{"formula": "indium zinc oxide (amorphous, 1 In per 2 Zn)", "case": "O atom (bonded to 4 Zn; 3.06 Å from the defect) at an O vacancy holding two H (charge 0; as two H on metals; the missing O was bonded to 1 In and 3 Zn; nearest metals Zn at 1.9 Å, Zn at 2.0 Å, In at 2.1 Å, Zn at 2.7 Å and Zn at 2.9 Å)", "xc": "HSE06 on r2SCAN geometries", "remark": "such values missed their lab check; a learned potential made the glass", "¹⁷O quadrupole coupling constant (C_Q) [MHz]": -2.81}
{"formula": "short-circuited Ag/PbZr₀.₅Ti₀.₅O₃/Ag heterostructure (tetragonal P4mm film, all layers (001)-oriented)", "case": "16 cation planes thick, ending in (Zr,Ti)O2 below and PbO above, ordered alloy, fcc Ag strained to fit the film, single domain, polarized away from the top interface", "xc": "PBEsol on r2SCAN+rVV10 geometries", "remark": "not checked against measurements; an interface reacted; a band edge may be pinned at the Fermi level", "E⊥ in the film (normal to the film plane, negative if opposing P) [MV/cm]": -3.9}
{"formula": "hexagonal La2O3", "sg": "P-3m1", "case": "Ge on La's site next to Y on La's site, charge 0, spin 1/2, about Cs symmetry, nucleus: Y with 7 O at 2.24 to 2.55 Å, part of the defect, 3.41 Å from the atom with the most spin", "xc": "PBEsol on HSE06 geometries", "remark": "this charge is never the stable one", "Voronoi spin population of the atom [electrons]": 0.005}
{"formula": "Si(100)-(2×1), with one Cl on each dimer atom", "case": "etch step (*O)(*Si)(*SiCl)SiCl + Cl(g) → (*O)(*SiCl)SiCl2 + *Si• (Cl• breaking the Si-Si back bond; O inserted in one of its back bonds), 1.18 nm² cell", "xc": "rev-vdW-DF2//r2SCAN+rVV10", "remark": "not checked against measurements; without the halogen atom's spin-orbit coupling", "ΔE_ads before reaction (negative if bound) [eV]": -0.39, "energy of reaction, separated reactants to product [eV]": -2.02}
{"formula": "Ta diffusion along the Σ7 (21-30)[0001] symmetric tilt grain boundary in hcp Ru", "xc": "DFT (PBEsol)", "remark": "the same calculation in r2SCAN missed its lab check", "energy of substitutional Ta relative to the lowest-energy Ta configuration there [eV]": 0.00, "energy of the Ta–vacancy complex on Ru sites above the most stable Ta configuration there [eV]": 1.36, "energy of the Ta interstitial/interstitialcy relative to the lowest-energy Ta configuration there [eV]": 1.18}
{"formula": "complex of one sulfur vacancy and 2 hydrogen atoms near the interface of amorphous HfO₂ on single-layer MoS₂", "case": "1.5 Å into the monolayer MoS2 from interface 1", "xc": "HSE06+D3(BJ)", "remark": "one site in one model", "net spin magnetic moment in charge state -2 [μB]": 0.00}
{"formula": "gas-phase dissociative ionization Pt(CO)₂(py) + e⁻ → Pt(CO)₂ + C5H5N⁺ + 2 e⁻", "case": "py: pyridine", "xc": "ωB97M-V//ωB97X-D3(BJ)", "remark": "not checked against measurements", "thermochemical threshold Eth(0 K) [eV]": 9.69}
{"formula": "aqueous cleavage of the Si-O bond of Si(NH2)(OH)2-OSiH3 (a cluster model of silicon oxynitride) by HO2⁻ (keeping its O-O bond)", "case": "3 further explicit waters, etchant at 1 mol/L, associative path", "xc": "ωB97M-V/C-PCM//B3LYP-D4", "remark": "this method missed its lab check", "G(INT3, adduct) − G(separated reactants) at 25 °C [kJ/mol]": 0.8, "ΔG_TS4 relative to the sum of the isolated reactants (Si-O scission, T = 25 °C) [kJ/mol]": 35.8, "ΔG of the product complex vs. separated reactants (25 °C) [kJ/mol]": -25.8}
{"formula": "interstitial H near the orthorhombic Hf₀.₅Zr₀.₅O₂(100)/amorphous Al₂O₃ interface", "case": "6.4 Å into the orthorhombic Hf0.5Zr0.5O2 from interface 1, bonded to 1 O at charge +1, bonded to 1 Hf + 2 Zr at charge -1", "xc": "HSE06 hybrid DFT", "remark": "one site in one model; the H stays a proton, with its electrons on the stack's own atoms; this method missed its lab check", "A_iso(91Zr) of the atom with the highest spin population, q = 0 [MHz]": 31.5}
{"formula": "unpassivated a-InGaZnO₄ surface", "case": "reaction SiCl4 → SiCl3* + Cl* (dissociative adsorption), 1.16 nm² cell", "xc": "r2SCAN+rVV10", "remark": "not checked against measurements; one patch of a glass that a learned potential made", "ΔE_ads of the pre-reaction complex (negative when bound) [eV]": -1.36, "final-state energy referenced to the separated reactants [eV]": -3.00, "ΔE from the isolated reactants to the product at the lowest-energy site found [eV]": -3.10}
{"formula": "β-Si₃N₄(0001) surface with 6.0 Cl atoms and 6.0 NH groups per nm²", "case": "etch step (*N)2(*NH)SiCl + HF(g) + HF(g) → (*N)(*NH)SiClF + *NH + HF(g) (HF breaking the Si-N back bond (to *N), with a second HF as the proton's relay), 1.50 nm² cell", "xc": "HSE06-D3(BJ)//r2SCAN+rVV10 with a CCSD(T) cluster correction", "remark": "r2SCAN+rVV10 missed its lab check on barriers; a higher saddle may lie on the way; the saddle covers only a later part of the step", "reaction barrier measured from the adsorbed initial state [eV]": 2.34, "energy of the transition state with respect to the infinitely separated reactants [eV]": 1.87}
{"formula": "AlAs", "case": "point defect Cr_Al, net spin 2 μB at charge +1 and 3 μB at charge 0", "xc": "DD-r2SCAN", "remark": "may be a broken-symmetry spin state; such barriers missed their lab check, and real ones can be far lower", "hole capture barrier from Marcus theory (initial charge state 0) [eV]": 0.11}
{"formula": "gas-phase ligand-exchange reaction TaH₂(CH₃O)₃ + BH₃ → TaH₃(CH₃O)₂ + BH₂OCH₃", "xc": "ωB97M-V//ωB97X-D3(BJ)", "remark": "not checked against measurements", "enthalpy change of the reaction at 298 K [kJ/mol]": -16.7, "ΔG_rxn (100 °C, 1 bar) [kJ/mol]": -24.5, "ΔG_rxn (200 °C, 1 bar) [kJ/mol]": -26.7, "ΔG_rxn (300 °C, 1 bar) [kJ/mol]": -28.7, "ΔG_rxn (400 °C, 1 bar) [kJ/mol]": -30.8}
{"formula": "C₂H₂ on the mixed cobalt/silicon-terminated CoSi₂ (110) surface", "xc": "rev-vdW-DF2", "remark": "this method missed its lab check", "adsorption energy, with more negative values meaning stronger binding [eV]": -2.65, "energy of formation from CH₄(g) and H₂(g) [eV]": 1.85}
{"formula": "gallium zinc oxide (amorphous, 1 Ga per 5 Zn)", "case": "Zn atom (bonded to 4 O; 2.58 Å from the defect) at interstitial H (charge -1; as a hydroxyl; nearest metals Zn at 2.5 Å, Zn at 2.5 Å, Zn at 2.6 Å, Zn at 2.6 Å and Zn at 2.9 Å)", "xc": "LAK on r2SCAN geometries", "remark": "such values missed their lab check; a learned potential made the glass; it may ionize in a larger cell; metals trap two of the electrons, and in HSE06 such forms are almost never as stable as charge +1; includes a lasting rearrangement of the glass; the sign means little, as η is near 1", "C_Q (e²qQ/h) of ⁶⁷Zn [MHz]": -21.2}
{"formula": "a single Bi adatom on Rh(111)", "xc": "transition-state theory on RPBE with PBEsol's prefactor", "remark": "the same calculation in r2SCAN+rVV10 missed its lab check on barriers; only a scale, as the barrier is under 3 kT", "hopping rate per path in the easiest direction at 400 °C [s⁻¹]": 8.6e+10}
{"formula": "HfZrO₄", "sg": "Pc", "case": "point defect Co_Hf, polar orthorhombic phase, Hf and Zr in alternate (001) planes, charge +1, spin 1, about C1 symmetry, nucleus: O with 1 Co at 1.89 Å, 1 Zr at 2.48 Å and 1 Hf at 2.55 Å, 1.89 Å from the atom with the most spin", "xc": "DD-PBE0 on HSE06 geometries", "remark": "a lower, rearranged state exists; the ground state is unsure", "isotropic part of the ¹⁷O hyperfine tensor [MHz]": -27.2, "anisotropic ¹⁷O hyperfine coupling constant b (A∥ = a + 2b) [MHz]": -62.3, "¹⁷O nuclear quadrupole coupling e²Qq/h [MHz]": -12.1, "Voronoi spin population of the atom [electrons]": 0.854}
{"formula": "Ti(NMe2)4 adsorbed on bare Si0.5Ge0.5(100), with buckled dimers (p(2×2))", "case": "coverage 0.82 per nm², intact", "xc": "HSE06-D3//r2SCAN+rVV10", "remark": "the same calculation in r2SCAN+rVV10 missed its lab check; partly dissociated, with a bond stretched by over 18%; one random arrangement of the alloy", "Ead (negative values indicate attraction to the surface) [eV]": -3.34}
{"formula": "hydroxylated monoclinic ZrO2(-111), with 4.5 bridging OH per nm²", "case": "F atom (bonded to Cl; accepting an H bond from O) of intact adsorbed ClF3, coverage 0.75 per nm²", "xc": "r2SCAN ΔSCF on r2SCAN+rVV10 geometries", "remark": "its lab check passed, but had no case like this; at best metastable, as a reacted form is lower; less sure, as electrons probably drifted into a level that the hole pulls down", "binding energy Eb of the fluorine 1s level with respect to the vacuum level of the surface without adsorbates (calibrated to one measured line) [eV]": 689.89}
{"formula": "aqueous-phase B–O bond breaking in the B(OH)F-OSi(OH)₃ borosilicate-glass cluster model by anionic HF₂⁻ with NH₄⁺", "case": "3 further explicit waters, etchant at 1 mol/L, its parts already together, associative path", "xc": "ωB97M-V/SMD//B3LYP-D4", "remark": "this method missed its lab check; rough, as its top isn't a saddle", "Gibbs free energy of activation ΔG‡ at 25 °C for the greatest climb from the reactants or any previously reached minimum (whether or not on the path) [kJ/mol]": 49.5, "base-10 logarithm of the per-bond Eyring rate in s⁻¹ at 25 °C and a pre-associated etchant concentration of 1 mol L⁻¹": 4.1}
{"formula": "reaction AlH2(dmap)* → AlH(dmap)* + H* on Al-terminated NiAl(100)", "case": "dmap: 1-dimethylamino-2-propoxide", "xc": "optB88-vdW//rev-vdW-DF2", "remark": "the same calculation in rev-vdW-DF2 missed its lab check", "ETS − EIS, with the adsorbed reactant as initial state [eV]": 0.54, "transition-state level on the energy profile, with the gas-phase reactant as zero [eV]": -2.75}
{"formula": "MoS₂ (2H polytype, P63/mmc) containing 7.7×10²⁰ Sb atoms per cm³ on 2.08% of its S lattice sites", "case": "bulk layered crystal, periodic array of neutral dopants, at the undoped r2SCAN+rVV10 lattice, no spin-orbit coupling", "xc": "TASK on r2SCAN+rVV10 geometries", "remark": "not checked against measurements", "height of the valence-band maximum (VBM) above the Fermi energy [eV]": 0.358, "depth of the Fermi level below the CBM [eV]": 1.491}
{"formula": "Co/Zr(0001) (single adatom, B step, triangular microfacet)", "xc": "transition-state theory on RPBE with PBEsol's prefactor", "remark": "the same calculation in r2SCAN+rVV10 missed its lab check on barriers; the program warned about an electronic state; functionals disagree on its spin; the slab's magnetism may be an artefact; the prefactor is assumed, and may be tenfold off", "step-down rate per path via exchange with a step-edge atom at 25 °C [s⁻¹]": 2e+07, "step-down rate per path via exchange with a step-edge atom at 100 °C [s⁻¹]": 2.4e+08, "step-down rate per path via exchange with a step-edge atom at 250 °C [s⁻¹]": 4.1e+09, "step-down rate per path via exchange with a step-edge atom at 400 °C [s⁻¹]": 1.9e+10}
{"formula": "wurtzite AlN", "sg": "P63mc", "case": "Re on Al's site, net spin 5 μB at charge -1 and 4 μB at charge -2, in a metastable form at charge -2", "xc": "HISS", "remark": "this method missed its lab check", "charge-state transition level (-/2-) referenced to the VBM [eV]": 5.79, "charge-state transition level (-/2-) under the CBM [eV]": 0.83}